Calculated properties

Q: What does CHGNet 0.3.0+D3(BJ) (machine-learned potential) give for ordered HfS0.5Se1.5 in P-3m1, no. 164 (+2% biaxial strain in the (0001) plane, other dimensions held)?
A: The strain energy is 4.368 meV/atom and the mean in-plane stress σ∥ (positive = tensile) is 1.537 GPa.

Q: What does PBE+D3(BJ) give for WSeTe in P63mc (+0.75% biaxial strain in the (0001) plane) (remark: without LO-TO splitting)?
A: The highest optical phonon frequency at Γ is 278 cm⁻¹.

Task: estimate the DFT (r2SCAN) result for WO3 in Pm-3m (-1.5% uniaxial strain along [110]).
Answer: strain energy 2.506 meV/atom and σ (uniaxial, tension positive) -3.674 GPa

Task: estimate the SevenNet-l3i5 (machine-learned potential) result for ordered Sc0.5Al0.5N in P4/mmm, no. 123.
Answer: volume per atom 10.2 A^3/atom